Computed values

compound & system & method & remark & result \\
\hline
N_O defect in amorphous InGaZnO₄ with a low mass density of 5.24 g cm⁻³ & parent site O, CN = 3: Zn (2.00 Å), In (2.04 Å), In (2.05 Å) & DD-PBE0 & a learned potential made the glass; not checked against measurements, and a related check on crystals missed; one site in one model & energy of reaction of ½N₂ with the oxygen vacancy of charge 0 to give a filled site of charge -1 (Fermi level at the bottom of the conduction band, negative if energetically favourable) 0.35 eV; energy of reaction of ½N₂ with the oxygen vacancy of charge +2 to give a filled site of charge -1 (Fermi level at the bottom of the conduction band, negative if energetically favourable) -0.91 eV \\
Cl on O's site in amorphous In-Zn oxide (In:Zn = 1:5) & at an O site originally bonded to Zn at 1.94 Å, Zn at 1.94 Å, Zn at 2.03 Å, Zn at 2.14 Å & DFT-r2SCAN & a learned potential made the glass; not checked against measurements; one site in one model & energy of reaction of ½Cl₂ with the oxygen vacancy of charge 0 to give a filled site of charge +1 (Fermi level at the bottom of the conduction band, negative if energetically favourable) -2.84 eV; energy of reaction of ½Cl₂ with the oxygen vacancy of charge +2 to give a filled site of charge +1 (Fermi level at the bottom of the conduction band, negative if energetically favourable) -1.74 eV \\
Cl on O's site in amorphous In-Ga oxide (In:Ga = 2:1) & mean over sites & HISS & a learned potential made the glass; not checked against measurements; only 4 of 8 sites gave a value; the sites that gave a value needn't be typical & energy of reaction of ½Cl₂ with the oxygen vacancy of charge 0 to give a filled site of charge +1 (Fermi level at the bottom of the conduction band, negative if energetically favourable) -1.92 eV; energy of reaction of ½Cl₂ with the oxygen vacancy of charge +2 to give a filled site of charge +1 (Fermi level at the bottom of the conduction band, negative if energetically favourable) -1.74 eV \\
Cl_O in amorphous Ga-Zn oxide (Ga:Zn = 1:2) & fourfold O site in the pristine host, with Ga at 1.92 Å and Zn at 1.96, 1.99 and 2.09 Å & DFT-HSE06 & a learned potential made the glass; not checked against measurements; one site in one model; includes a lasting rearrangement of the glass & energy of reaction of ½Cl₂ with the oxygen vacancy of charge 0 to give a filled site of charge +1 (Fermi level at the bottom of the conduction band, negative if energetically favourable) -1.49 eV; energy of reaction of ½Cl₂ with the oxygen vacancy of charge +2 to give a filled site of charge +1 (Fermi level at the bottom of the conduction band, negative if energetically favourable) -2.21 eV \\
fluorine-on-oxygen substitutional defect in amorphous indium-gallium-zinc oxide (In:Ga:Zn molar ratio of 2:1:1) & first shell of the O site before the defect is introduced: Ga at 1.84 Å, Zn at 1.86 Å, In at 2.14 Å & DFT-r2SCAN & a learned potential made the glass; not checked against measurements; one site in one model; includes a lasting rearrangement of the glass & energy of reaction of ½F₂ with the oxygen vacancy of charge 0 to give a filled site of charge +1 (Fermi level at the bottom of the conduction band, negative if energetically favourable) -5.06 eV; energy of reaction of ½F₂ with the oxygen vacancy of charge +2 to give a filled site of charge +1 (Fermi level at the bottom of the conduction band, negative if energetically favourable) -4.15 eV \\
nitrogen-on-oxygen substitutional defect in amorphous indium-gallium-zinc oxide (In:Ga:Zn molar ratio of 1:2:1) & O site, d(Ga–O) = 1.88, 1.93, 1.98 Å in the defect-free cell & HSE06 (relaxed in HSE06) & a learned potential made the glass; not checked against measurements, and a related check on crystals missed; one site in one model; includes a lasting rearrangement of the glass & energy of reaction of ½N₂ with the oxygen vacancy of charge 0 to give a filled site of charge -1 (Fermi level at the bottom of the conduction band, negative if energetically favourable) -0.53 eV; energy of reaction of ½N₂ with the oxygen vacancy of charge +2 to give a filled site of charge -1 (Fermi level at the bottom of the conduction band, negative if energetically favourable) -0.09 eV \\
Cl on O's site in amorphous In-Ga oxide (In:Ga = 3:1) & at an O site originally bonded to Ga at 1.81 Å, Ga at 1.99 Å, In at 2.10 Å & DFT-r2SCAN & a learned potential made the glass; not checked against measurements; one site in one model & energy of reaction of ½Cl₂ with the oxygen vacancy of charge 0 to give a filled site of charge +1 (Fermi level at the bottom of the conduction band, negative if energetically favourable) -1.51 eV; energy of reaction of ½Cl₂ with the oxygen vacancy of charge +2 to give a filled site of charge +1 (Fermi level at the bottom of the conduction band, negative if energetically favourable) -0.84 eV \\
N_O in amorphous Ga-Zn oxide (Ga:Zn = 1:5) & O site originally coordinated by four Zn atoms at 1.82, 2.05, 2.12 and 2.18 Å & HISS & a learned potential made the glass; not checked against measurements, and a related check on crystals missed; one site in one model & energy of reaction of ½N₂ with the oxygen vacancy of charge 0 to give a filled site of charge -1 (Fermi level at the bottom of the conduction band, negative if energetically favourable) -0.23 eV; energy of reaction of ½N₂ with the oxygen vacancy of charge +2 to give a filled site of charge -1 (Fermi level at the bottom of the conduction band, negative if energetically favourable) -1.24 eV \\
chlorine-on-oxygen substitutional defect in amorphous indium-gallium-zinc oxide (In:Ga:Zn molar ratio of 2:3:1) & parent site O, CN = 3: Ga (1.83 Å), In (2.01 Å), In (2.33 Å) & DFT-HSE06 & a learned potential made the glass; not checked against measurements; one site in one model & energy of reaction of ½Cl₂ with the oxygen vacancy of charge 0 to give a filled site of charge +1 (Fermi level at the bottom of the conduction band, negative if energetically favourable) -0.24 eV; energy of reaction of ½Cl₂ with the oxygen vacancy of charge +2 to give a filled site of charge +1 (Fermi level at the bottom of the conduction band, negative if energetically favourable) -2.14 eV \\
nitrogen-on-oxygen substitutional defect in amorphous indium-gallium-zinc oxide (In:Ga:Zn molar ratio of 5:1:3) & fourfold O site in the pristine host, with Ga at 1.88 Å and In at 2.16, 2.18 and 2.23 Å & DFT-HSE06 & a learned potential made the glass; not checked against measurements, and a related check on crystals missed; one site in one model & energy of reaction of ½N₂ with the oxygen vacancy of charge 0 to give a filled site of charge -1 (Fermi level at the bottom of the conduction band, negative if energetically favourable) 1.29 eV; energy of reaction of ½N₂ with the oxygen vacancy of charge +2 to give a filled site of charge -1 (Fermi level at the bottom of the conduction band, negative if energetically favourable) 2.13 eV \\
O-site N dopant in a-In₂O₃ & O site, d(In–O) = 2.02, 2.10, 2.16 Å in the defect-free cell & DFT-HSE06 & a learned potential made the glass; not checked against measurements, and a related check on crystals missed; one site in one model & energy of reaction of ½N₂ with the oxygen vacancy of charge 0 to give a filled site of charge -1 (Fermi level at the bottom of the conduction band, negative if energetically favourable) 1.59 eV; energy of reaction of ½N₂ with the oxygen vacancy of charge +2 to give a filled site of charge -1 (Fermi level at the bottom of the conduction band, negative if energetically favourable) 2.73 eV \\
nitrogen-on-oxygen substitutional defect in amorphous indium-gallium-zinc oxide (In:Ga:Zn molar ratio of 1:3:2) & first shell of the O site before the defect is introduced: Ga at 1.84 Å, Zn at 1.88 Å, In at 2.22 Å & DD-PBE0 & a learned potential made the glass; not checked against measurements, and a related check on crystals missed; one site in one model & energy of reaction of ½N₂ with the oxygen vacancy of charge 0 to give a filled site of charge -1 (Fermi level at the bottom of the conduction band, negative if energetically favourable) -1.10 eV; energy of reaction of ½N₂ with the oxygen vacancy of charge +2 to give a filled site of charge -1 (Fermi level at the bottom of the conduction band, negative if energetically favourable) -2.84 eV \\